Calculated properties

Task: estimate the DFT-r2SCAN result for an interstitial C atom in palladium (space group Fm-3m) (lowest-energy site, C coordinated by 6 Pd) (remark: run without spin, though r2SCAN would give the crystal moments).
Answer: lowest of the three local vibrational mode energies of C (host atoms fixed) 62 meV, ħω_2 of C in the frozen host (ω1 ≤ ω2 ≤ ω3) 62 meV and ħω_max of the three C modes (fixed host) 62 meV